Computed values

## triclinic (ClO$_2$F)$_2$(Cl$_2$)(ClF$_3$)$_2$ (P$\bar{1}$)
r²SCAN+rVV10 results
ΔH$_f$: -0.47 eV per atom

## rhombohedral LiTh$_2$N$_3$ (R$\bar{3}$m)
r²SCAN results
ΔH$_f$: -1.49 eV per atom

## orthorhombic Sc$_5$Sn$_3$ (Pbam)
r²SCAN results
ΔH$_f$: -0.65 eV per atom

## O'3-sodium manganese(III) oxide
r²SCAN+U+rVV10 results
ΔH$_f$: -2.05 eV per atom

## rhombohedral BaPtF$_6$ (barium hexafluoridoplatinate(IV)) (R$\bar{3}$)
HSEsol results
ΔH$_f$: -2.57 eV per atom

## NaRuWO6 (P21/m)
r²SCAN+rVV10 results
ΔH$_f$: -1.84 eV per atom

## K2HfCl6 (P21/c)
r²SCAN results
ΔH$_f$: -2.27 eV per atom
measured: K2HfCl6 (Fm-3m): formation enthalpy = -1957 kJ/mol (298 K)

## orthorhombic Ag$_5$SbS$_4$Cl$_2$ (Amm2)
r²SCAN+rVV10 results
ΔH$_f$: -0.34 eV per atom